DFT results

PET-OMat-S+D3(BJ) (machine-learned potential) predicts that 2H-SiC (-1% biaxial strain in the (0001) plane) has an energy difference ΔE with respect to the unstrained lattice of 4.061 meV atom⁻¹ and a mean in-plane stress (negative in compression) of -6.431 GPa.
r²SCAN predicts that MgZn2Te3 (Cm) (+3% uniaxial strain along [100], other dimensions held) has an energy difference ΔE with respect to the unstrained lattice of 6.273 meV atom⁻¹ and a longitudinal stress in uniaxial tension (+) or compression (−) of 2.159 GPa.